r2SCAN+rVV10 predicts that a parallel bilayer of MoSe2 with its upper layer shifted 5/12 of the cell's long diagonal from AbA AbA stacking (under a vertical pressure of 2 GPa, sites lettered from the bottom, anions in capitals, AbA BcB is at 1/3) (remark: not checked against measurements) has an enthalpy relative to AbA BcB stacking of 15.27 meV per unit cell, a vertical separation between the closest atomic planes of neighboring layers of 3.091 angstrom and a potential step ΔV (upper minus lower vacuum) of -48.6 mV.

DFT (LDA) predicts that a parallel bilayer of H-MoTe2 in AbA AbA stacking (under a vertical pressure of 4 GPa, sites lettered from the bottom, anions in capitals) (remark: not checked against measurements) has an enthalpy relative to AbA BcB stacking of 289.82 meV per unit cell and a vertical separation between the closest atomic planes of neighboring layers of 3.710 angstrom.

r2SCAN+rVV10 predicts that a parallel bilayer of WS2 with its upper layer shifted 5/12 of the cell's long diagonal from AbA AbA stacking (under a vertical pressure of 2 GPa, sites lettered from the bottom, anions in capitals, AbA BcB is at 1/3) (remark: not checked against measurements) has an enthalpy relative to AbA BcB stacking of 13.85 meV per unit cell, a vertical separation between the closest atomic planes of neighboring layers of 2.983 angstrom and a potential step ΔV (upper minus lower vacuum) of -53.4 mV.

HSE06-D3(BJ) on r2SCAN+rVV10 geometries gives a parallel bilayer of MoS2 in AbA AbA stacking (under a vertical pressure of 0.5 GPa, sites lettered from the bottom, anions in capitals) (remark: not checked against measurements; sensitive to the layer spacing, which this method didn't relax) an enthalpy relative to AbA BcB stacking of 131.84 meV per unit cell.

optB86b-vdW gives 2L WSe2 (R-type, midpoint of the AbA BcB → AbA CaC path) (under a vertical pressure of 0.5 GPa, sites lettered from the bottom, anions in capitals) (remark: not checked against measurements; sensitive to the choice of valence shells) an enthalpy relative to AbA BcB stacking of 19.16 meV per unit cell and a vertical separation between the closest atomic planes of neighboring layers of 3.244 angstrom.